We ran the mean of r²SCAN and BEEF-vdW on atomic oxygen on a +3% strained Rh(111) surface (remark: may be unconverged) and found that its adsorbate-induced work function change at 1/4 ML is 0.41 eV.
We ran r²SCAN on a Σ19(116) boundary in molybdenum with sulfur occupying interstitial position 3 and found that its E<sub>seg</sub> per defect is -3.08 eV, its grain boundary excess energy is 0.534 J/m^2, its excess volume is 0.612 Å and its specific resistance γ<sub>R</sub> is 1.173 fΩ m².
When oxygen on a monolayer of Pt on Os on Pd(111) at +3.5% strain is calculated with the mean of r²SCAN and BEEF-vdW, the O adatom adsorption energy (1/4 ML) is -1.03 eV, the O adsorption energy (θ = 1/4 → 1/2 ML) is -0.685 eV, the energy of adsorption of additional oxygen from 1/2 up to 1 monolayer coverage is 0.245 eV, the vertical vibrational frequency of oxygen at a coverage of 1/4 monolayer is 390 cm⁻¹ and the energy change ΔE for reversing the order of the top two layers beneath an oxygen adlayer is -0.51 eV atom⁻¹.
We ran PET-MAD (a learned potential) on the O→O hop of Pt across Si⁴⁺ at the (001) Si/SiO<sub>2</sub> interface (model A, site 16, θ(Si–O–Si) = 140°, 162°) and found that its E<sub>form</sub> vs. the atom in crystalline Si is 2.76 eV and its migration barrier is 2.31 eV.
We ran a tunnelling model on r²SCAN (VASP, relaxed) on Ga for Ge in plane 3 (site 5, with 2 Ge and 2 Si as neighbours) at a contact of amorphous Ti0.50(Si,Ge)0.50 on Si0.5Ge0.5, wide sample 7 and found that its log₁₀ of the contact resistance-area product in Ω·cm² is -9.31.
When the fluorine-decorated Σ17(410) boundary in cobalt (second structure, solute atoms inserted in cavities 1 and 3) is calculated with PET-OMATPES (a learned potential), the E<sub>seg</sub> per defect is -2.54 eV, the grain boundary excess energy is -1.47 J/m^2 and the excess volume is 0.998 Å.
We ran PET-MAD (a learned potential) on the O–Ge–O migration pathway of phosphorus around site 1 in Ge-doped amorphous SiO<sub>2</sub> (Ge in place of Si⁴⁺, model D, Si–O–Si angles of 112° and 124°) and found that its E<sub>form</sub> vs. the atom in crystalline Si is 2.71 eV and its migration barrier is 0.158 eV.
We ran HSE06 on P diffusion (q = +1) along Si⁴⁺–O–Si⁴⁺ in a-SiO<sub>2</sub> (model A, crossing 5, ∠Si–O–Si = 125°) and found that its ΔE<sub>f</sub> referenced to the atom in the Si crystal and the host at the same charge q is -1.56 eV, its reaction energy ΔE for the diffusion step is 0.151 eV and its migration barrier is 2.35 eV.
We ran PET-MAD (a learned potential) on O hopping along Si⁰-Si¹⁺-O at a Si(001)/SiO2 interface, model A (entry 29: Si-Si 2.37 Å, Si-O-Si 141°) at -3.0% strain and found that its reaction energy ΔE for the diffusion step is 4.65 eV and its migration barrier is 4.85 eV.
When oxygen on Pt(111) is calculated with r²SCAN (VASP), the O adatom adsorption energy (1/4 ML) is -1.33 eV and the adsorbate-induced work function change at 1/4 ML is 0.15 eV.
When a Σ11(113) grain boundary in Ir with H in hole 1 and H in hole 2 and Si for its roomy atom and Si for its tight atom, in a 2-fold cell is calculated with PET-MAD (a learned potential), the E<sub>seg</sub> per defect is -0.289 eV, the grain boundary excess energy is -0.302 J/m^2 and the excess volume is 1.53 Å.
We ran LDA (CP2K, on a learned potential's structure) on the P-doped Ir Σ3(111) GB (substitution at the open site) and found that its specific resistance γ<sub>R</sub> is 1.222 fΩ m².
We ran OrbMol (a learned potential, on PBE0 structures) on the reaction in which AlH inserts into the bond between H<sub>3</sub>Ge and chlorine and found that its complex binding energy is 12.24 kJ/mol, its barrier to insertion is 30.22 kJ/mol and its reaction energy ΔE is -216.09 kJ/mol.
When Si hopping along Si⁰-C(for Si¹⁺)-O at a Si(110)/SiO2 interface, model G (entry 55: Si-Si 2.34 Å, Si-O-Si 150°) at +1.0% strain is calculated with PET-MAD (a learned potential), the E<sub>form</sub> vs. the atom in crystalline Si is 2.74 eV and the reaction energy ΔE for the diffusion step is -2.40 eV.
We ran HSE06 (PySCF) on the SiHF + H<sub>3</sub>Si–SiH<sub>2</sub>OH insertion reaction and found that its barrier to insertion is -10.16 kJ/mol, its reaction energy ΔE is -188.81 kJ/mol and its singlet-to-triplet excitation energy of the inserting species is 138.64 kJ/mol.
We ran MP2 (PySCF) on the AlF + H<sub>3</sub>Ge–OSiH<sub>3</sub> insertion reaction and found that its complex binding energy is 32.12 kJ/mol, its barrier to insertion is 11.28 kJ/mol and its reaction energy ΔE is -213.93 kJ/mol.
When the reaction in which B(CH<sub>3</sub>) inserts into the bond between ClH<sub>2</sub>Si and chlorine is calculated with OrbMol (a learned potential, on PBE0 structures), the complex binding energy is 4.75 kJ/mol and the reaction energy ΔE is -288.39 kJ/mol.
When aluminum replacing silicon at site 2 (surrounded by 1 Ti and 4 Si) in atomic plane 2 of sample 7 of an amorphous Ti<sub>0.50</sub>Si<sub>0.50</sub> contact on silicon is calculated with r²SCAN, the ΔV (doped − undoped) is 1.99 Å3, the residual energy after dopant removal is 0.014 eV and the absolute residual volume change after dopant removal is 2.2 Å3.
When O<sub>2</sub> on a one-atom-thick Zn overlayer on Ru(0001) (strained by -4%, no coadsorbates) is calculated with r²SCAN (our DFT code), the O<sub>2</sub> dissociation energy barrier ΔE‡ is 0.12 eV, the O<sub>2</sub> adsorption energy (dissociative) is -3.58 eV and the work function before O<sub>2</sub> adsorption is 4.61 eV.
We ran r²SCAN (CP2K, relaxed, spin orbit: False, test path: True) on interfacial As in -1.2%-strained Si(110)/SiO<sub>2</sub> (hop path Si⁰→Si³⁺→O, model A, entry #43: r(Si–Si) = 2.37 Å, θ(Si–O–Si) = 145°) and found that its reaction energy ΔE for the diffusion step is 1.48 eV and its migration barrier is 2.94 eV.
We ran a tunnelling model on r²SCAN (VASP, relaxed, force limit: 0.01) on antimony replacing silicon at site 4 (surrounded by 2 Ti and 3 Si) in atomic plane 2 of sample 23 of an amorphous Ti<sub>0.50</sub>Si<sub>0.50</sub> contact on silicon and found that its log₁₀ of the contact resistance-area product in Ω·cm² is -9.34.
When indium replacing silicon at site 1 (surrounded by 1 Ti and 4 Si) in atomic plane 1 of sample 10 of an amorphous Ti<sub>0.50</sub>Si<sub>0.50</sub> contact on silicon is calculated with PET-MAD (a learned potential, unrelaxed), the segregation energy E<sub>seg</sub> from the bulk is -0.202 eV.
We ran PET-MAD (a learned potential) on the Ir Σ13(134) GB with interstitial H (site 3), substitutional S (expanded site) and substitutional Si (compressed site) and found that its E<sub>seg</sub> per defect is -1.17 eV, its grain boundary excess energy is 0.203 J/m^2 and its excess volume is 1.19 Å.
When a (10-13) grain boundary in Ru, second form, with its tight atom taken out is calculated with LDA (SIESTA, on a learned potential's structure, single-ζ), the specific resistance γ<sub>R</sub> is 0.6454 fΩ m².